Simulation summary

trigonal Cs2LiIrBr6(11-20) surface (space group P-3m1, trigonal), 7.4 Å thin film by HSE → theoretical band gap 3.34 eV
tetragonal VW4Si3(101) surface (space group I4/mcm, tetragonal), 10.7 Å thin film by rev-vdW-DF2 → work function 4.73 eV
trigonal Ba2Au (space group P-3m1, trigonal), Ni incorporated on the Au sublattice, 1 of 9 replaced by HSE → density of states within about 0.4 eV of the Fermi level 0.706 states/eV per atom
TiNbVIr, (110) film, about 13 Å thick, with Ru for the outermost Ir by r²SCAN → density of states within about 0.2 eV of the Fermi level 0.865 states/eV per atom
Ti3Mo3PtAl (space group R3), Cd substituting for Al, 1 in 4 by HSE → density of states within about 0.4 eV of the Fermi level 0.607 states/eV per atom
rhombohedral ZnReF6(11-20) surface (space group R-3, rhombohedral), 7.8 Å thin film by HSE → ionization energy 7.43 eV
tetragonal ordered Cd0.25Hg0.75Se (space group I-42m, tetragonal), In incorporated on the Cd sublattice, 1 of 4 replaced by PET-MAD-S 1.6 (machine-learned potential) → substitution energy -0.15 eV
monoclinic WSeTe (space group C2/m, monoclinic), ultrathin sheet, 2-layer slab by rVV10 → theoretical band gap 0.00 eV
Gd3YSc4O12 (space group Pm) by GGA-PBEsol → shear modulus (Hill average) 85.18 GPa, Young's modulus (Hill average) 219.9 GPa, highest zone-centre vibration of the computed cell 655.1 cm⁻¹, largest spin moment on one atom 6.850 μB, energy of mixing from GdScO3 and YScO3 in the Pnma structure 0.334 meV/atom, Poisson's ratio (Hill average) 0.291
Zr4Zn3Al (space group P4/mmm) by SevenNet-l3i5 (machine-learned potential) → elastic constant C44 57.61 GPa, Poisson's ratio (Hill average) 0.374, longitudinal speed of sound in a polycrystal 4.705 km/s, transverse speed of sound in a polycrystal 2.108 km/s, elastic Debye temperature 266.3 K
monoclinic Cd5STe2Se2 (space group Cm, monoclinic) by r²SCAN → density 6.773 g/cm³, mean distance to the nearest neighbour 2.783 Å, lattice constant a 13.74 Å, lattice constant b 4.088 Å, lattice constant c 10.11 Å, β of the conventional cell 119.6 °
HfZrS6 (space group Pm) by DD-PBE0 → theoretical band gap 1.88 eV